Simulation summary

Compound & Space group & System & Theory & Result \\
\hline
tetradymite-type Bi2Te2Se & - & +4.5% uniaxial strain along [11-20] & optB86b-vdW & volume 33.0 Å³ per atom \\
C16H10HgN4O2 & P-1 & at 4 GPa & HSE06+D3(BJ) & theoretical smallest direct gap 2.235 eV \\